crystal, space group, system, functional, remark, result
Cd4 Se3 Te1, "P-43m, cubic", -, bond-order (force field), -, formation energy referenced to the F-43m phases of CdTe and CdSe 4.681 meV/atom
ruthenium nickel silicide (Ru2NiSi6), "Immm, orthorhombic", -, DFT (PBEsol), -, DOS near EF (about ±0.2 eV) 0.364 states/eV per atom
portlandite (CaH2O2), -, "2D slab, 3L", r2SCAN+D3(BJ), -, hole conductivity effective mass (directional harmonic mean) 1.276 mₑ
PbLi2Sn intermetallic, "Fm-3m, cubic", "(110) surface, 9.9 Å slab", DFT (PBEsol), -, surface formation energy 0.53 J/m^2
aluminum gallium nitride (AlGaN2), "R-3m, rhombohedral", "germanium incorporated on the gallium sublattice (Ge_{Ga}), with 12.5% germanium", r2SCAN meta-GGA, -, length of lattice vector a 2.932 Å; cell parameter along the c axis 14.39 Å; avg. dopant–NN distance (6 neighbors) 2.118 Å; relative change in volume per atom 1.317 %
CsCl-type RhAl(110), -, 4.2 Å slab, PET-OMAD-S (machine-learned potential), -, surface formation energy 2.02 J/m^2
InGaAlAs3, P3m1, "(11-20) surface, 8.2 Å film", MS2, doubtful: it includes the strain energy of another functional's geometry, surface formation energy 0.65 J/m^2
ScAg intermetallic, -, "(110) slab, ca. 7 Å thick", DFT (PBE), -, work function φ 3.54 eV
Sb2 Se3, -, "neutral antisite selenium on the antimony sublattice (Se_{Sb}) in a sheet, simulation box of 35 atoms", DFT (PBEsol), -, work function φ 4.60 eV
niobium tungsten carbide (NbWC2), "P4/mmm, tetragonal", -, DFT (PBEsol), -, DOS near EF (about ±0.4 eV) 0.420 states/eV per atom; formation energy referenced to the Fm-3m phases of NbC and WC -19.61 meV/atom
In2Ga4PSb5, Pm, "neutral P-on-Ga antisite (site 4 of 4), 24-atom cell", DFT (PBE), -, DOS near EF (about ±0.4 eV) 0.158 states/eV per atom
thorium osmium boride (ThOs2B2), "Fddd, orthorhombic", "iridium incorporated on the osmium sublattice (Ir_{Os}), with 25% iridium", r2SCAN+rVV10, -, DOS near EF (about ±0.4 eV) 0.406 states/eV per atom
Sb1 Sc1 Se2 Te1, "R3m, rhombohedral", "2D slab, 1L", AM05, doubtful: it includes the strain energy of another functional's geometry, ΔHf -0.87 eV/atom
Ta3Ga2, P4/mbm, "(100) surface, 3.4 Å film", PET-MAD-S 1.6 (machine-learned potential), -, surface formation energy 2.70 J/m^2
fluorite-type CoSi2, Fm-3m, "(111) surface, 9.2 Å film", optB86b-vdW, -, DOS near EF (about ±0.2 eV) 0.722 states/eV per atom
rubidium potassium selenide (RbKSe3), "P1, triclinic", "tellurium incorporated on the selenium sublattice (Te_{Se}) (site 2 of 4), 1/18 substitution", DFT-LDA, doubtful: it includes the strain energy of another functional's geometry, substitution energy E_sub 0.41 eV